DFT results

Q: What does PET-OMAD-S (machine-learned potential) give for orthorhombic ordered Si0.5Ge0.25Sn0.25 in No. 25?
A: The volume is 23.9 Å³/atom.

Q: What does DFT (PBEsol) give for tetragonal CuCaCl4 in No. 140?
A: The net moment is 0.14 μB/atom.